compound; symmetry; system; expt.; functional; result
Ag₂MgSnSTe₃; Cc; same cell size and shape as Ag₂CdSnSTe₃; -; PET-OMAD-S (machine-learned potential); "shear modulus (Hill average) 13.18 GPa; Young's modulus (Hill average) 35.56 GPa; Poisson's ratio (Hill average) 0.349; longitudinal speed of sound in a polycrystal 3.275 km/s; transverse speed of sound in a polycrystal 1.578 km/s; elastic Debye temperature 169.3 K"
vanadium(IV) oxide; C2/m; -; VO2.00 (alloy): Debye temperature = 700 K (powder, calorimetric, from heat capacity at 150 K, semiconducting phase); MACE-MPA-0 (machine-learned potential); "shear modulus (Hill average) 53.70 GPa; Young's modulus (Hill average) 143.9 GPa; Poisson's ratio (Hill average) 0.340; longitudinal speed of sound in a polycrystal 7.276 km/s; transverse speed of sound in a polycrystal 3.583 km/s; elastic Debye temperature 539.0 K"
Sr₂SI₂; R-3m; -; -; rVV10; "shear modulus (Hill average) 12.07 GPa; Young's modulus (Hill average) 30.73 GPa; elastic constant C11 46.53 GPa; elastic constant C12 13.54 GPa; elastic constant C13 13.36 GPa"
FrKNaP; P-3m1; -; -; r²SCAN; "shear modulus (Hill average) 6.09 GPa; Young's modulus (Hill average) 14.59 GPa; elastic constant C11 30.85 GPa; elastic constant C12 8.45 GPa; elastic constant C13 3.71 GPa"
thiocarbamide; P4/nmm; -; -; r2SCAN+D3(BJ); "shear modulus (Hill average) 8.60 GPa; Young's modulus (Hill average) 22.96 GPa; elastic constant C11 31.18 GPa; elastic constant C12 12.76 GPa; elastic constant C13 18.71 GPa"
LaBaO₂Br; I4mm; same cell size and shape as LaPbO₂Br; -; r²SCAN; "shear modulus (Hill average) 23.07 GPa; Young's modulus (Hill average) 60.44 GPa; elastic constant C11 113.8 GPa; elastic constant C12 47.73 GPa; elastic constant C13 30.67 GPa"
NiAg₅; Cmmm; -; -; PET-OMat-S (machine-learned potential); "shear modulus (Hill average) 27.07 GPa; Young's modulus (Hill average) 74.51 GPa; Poisson's ratio (Hill average) 0.376; longitudinal speed of sound in a polycrystal 3.695 km/s; transverse speed of sound in a polycrystal 1.647 km/s; elastic Debye temperature 216.9 K"
Ag2P2S7; C2/m; -; -; MACE-MPA-0 (machine-learned potential); "shear modulus (Hill average) 11.56 GPa; Young's modulus (Hill average) 30.56 GPa; Poisson's ratio (Hill average) 0.322; longitudinal speed of sound in a polycrystal 3.719 km/s; transverse speed of sound in a polycrystal 1.908 km/s; elastic Debye temperature 221.0 K"
BaFeSeO₆; P312; same cell size and shape as BaFeTeO₆; -; PET-OMat-S+D3(BJ) (machine-learned potential); "shear modulus (Hill average) 33.55 GPa; Young's modulus (Hill average) 86.48 GPa; elastic constant C11 141.8 GPa; elastic constant C12 68.44 GPa; elastic constant C13 27.60 GPa; elastic constant C33 103.4 GPa"
In₃BAl₂Sb₆; Pmm2; -; -; PET-MAD-S 1.6 (machine-learned potential); "shear modulus (Hill average) 25.05 GPa; Young's modulus (Hill average) 64.46 GPa; Poisson's ratio (Hill average) 0.287; Vickers hardness (empirical estimate) 3.783 GPa; longitudinal speed of sound in a polycrystal 3.979 km/s; transverse speed of sound in a polycrystal 2.176 km/s"
carbon dioxide; P4₂/mnm; -; CO2 (solid, Pa-3): Young's modulus = 13.12 GPa (80 K); PET-MAD-S 1.6+D3(BJ) (machine-learned potential); "shear modulus (Hill average) 4.91 GPa; Young's modulus (Hill average) 12.70 GPa; elastic constant C11 12.65 GPa; elastic constant C12 9.62 GPa; elastic constant C13 8.32 GPa; elastic constant C33 14.18 GPa"
Cd₂SnS₃; C2/c; -; -; MACE-MPA-0 (machine-learned potential); "shear modulus (Hill average) 25.24 GPa; Young's modulus (Hill average) 66.78 GPa; highest zone-centre vibration of the computed cell 236.1 cm⁻¹; energy relative to the Immm order -2.443 meV/atom; Poisson's ratio (Hill average) 0.323; longitudinal speed of sound in a polycrystal 4.205 km/s"
GaIn₃AlN₅; R3m; same cell size and shape as ScIn₃AlN₅; -; r²SCAN; "shear modulus (Hill average) 68.45 GPa; Young's modulus (Hill average) 174.4 GPa; elastic constant C11 230.6 GPa; elastic constant C12 78.81 GPa; elastic constant C13 63.16 GPa"
Na₂YSbTe₄; P2/m; -; -; MACE-MPA-0 (machine-learned potential); "shear modulus (Hill average) 15.33 GPa; Young's modulus (Hill average) 37.98 GPa; Poisson's ratio (Hill average) 0.239; longitudinal speed of sound in a polycrystal 3.013 km/s; transverse speed of sound in a polycrystal 1.764 km/s; elastic Debye temperature 182.8 K"
CoPdN₃; R3c; -; -; PET-OMAD-S (machine-learned potential); "shear modulus (Hill average) 114.4 GPa; Young's modulus (Hill average) 297.6 GPa; elastic constant C11 416.5 GPa; elastic constant C12 186.0 GPa; elastic constant C13 178.1 GPa; elastic constant C33 334.9 GPa"
LaTlS₂; R-3m; -; -; MACE-MPA-0 (machine-learned potential); "shear modulus (Hill average) 20.03 GPa; Young's modulus (Hill average) 51.31 GPa; elastic constant C11 74.37 GPa; elastic constant C12 24.35 GPa; elastic constant C13 25.53 GPa; elastic constant C33 55.23 GPa"
ZrTi₃Co₂Si₂; Pm; -; -; PET-OMat-S (machine-learned potential); "shear modulus (Hill average) 62.91 GPa; Young's modulus (Hill average) 165.2 GPa; Poisson's ratio (Hill average) 0.313; longitudinal speed of sound in a polycrystal 6.430 km/s; transverse speed of sound in a polycrystal 3.357 km/s; elastic Debye temperature 451.4 K"
V2Co3NiSi6; R3m; -; -; MACE-MPA-0 (machine-learned potential); "shear modulus (Hill average) 57.72 GPa; Young's modulus (Hill average) 154.0 GPa; elastic constant C11 234.1 GPa; elastic constant C12 120.8 GPa; elastic constant C13 105.0 GPa; elastic constant C33 264.9 GPa"
potassium hexahydridosilicate; Fm-3m; -; -; PBEsol; "shear modulus (Hill average) 12.85 GPa; Young's modulus (Hill average) 32.14 GPa; elastic constant C11 37.22 GPa; elastic constant C12 13.67 GPa; elastic constant C44 13.61 GPa"
In2PSb; Pmc21; -; -; PET-MAD-S 1.6 (machine-learned potential); "shear modulus (Hill average) 22.69 GPa; Young's modulus (Hill average) 59.48 GPa; Poisson's ratio (Hill average) 0.311; Vickers hardness (empirical estimate) 3.426 GPa; longitudinal speed of sound in a polycrystal 3.954 km/s; transverse speed of sound in a polycrystal 2.071 km/s"
SnZrBr₆; C2/m; -; -; PET-OMat-S+D3(BJ) (machine-learned potential); "shear modulus (Hill average) 8.87 GPa; Young's modulus (Hill average) 22.69 GPa; Poisson's ratio (Hill average) 0.280"
CsKCa₂Bi₂; P4mm; -; -; PBEsol; "shear modulus (Hill average) 8.36 GPa; Young's modulus (Hill average) 21.63 GPa; elastic constant C11 35.26 GPa; elastic constant C12 5.22 GPa; elastic constant C13 12.32 GPa"
Zr₆GeP₂; P-62m; -; -; SevenNet-0 (machine-learned potential); "shear modulus (Hill average) 43.60 GPa; Young's modulus (Hill average) 117.9 GPa; elastic constant C11 186.4 GPa; elastic constant C12 112.1 GPa; elastic constant C13 103.9 GPa; elastic constant C33 182.1 GPa"
Ca₈Pd; Fm-3m; -; -; LDA; "shear modulus (Hill average) 11.60 GPa; Young's modulus (Hill average) 30.30 GPa; elastic constant C11 36.07 GPa; elastic constant C12 21.02 GPa; elastic constant C44 15.50 GPa"